DFT results

| Formula | Case | Theory | Remark | Result |
|---|---|---|---|---|
| amorphous HfO₂ with a surface OH density of 6.7 nm⁻² | C atom (bonded to N and 3 C) of intact adsorbed tBuNH2, θ = 0.84 nm⁻² | PBEsol ΔSCF on r2SCAN+rVV10 geometries | its lab check passed, but had no case like this; one small patch, and a learned potential made the glass | BE(C 1s) relative to E_vac of the surface prior to adsorption (single-line experimental calibration) 291.05 eV |
| Mo(110) with half a monolayer of O adsorbed at three-fold hollows in a (2×1) pattern | C atom (in CH3; bonded to 3 H, and to 2 Mo of the surface) of reacted Hf(MeCp)2Me(OMe) (split into C13H17HfO (on Mo and O) and CH3 (on Mo)), θ = 0.55 nm⁻² | PBEsol ΔSCF on r2SCAN+rVV10 geometries | its lab check passed, but had no case like this; other products may be lower | C 1s core-level binding energy relative to EF (calibrated against one experimental peak) 283.60 eV |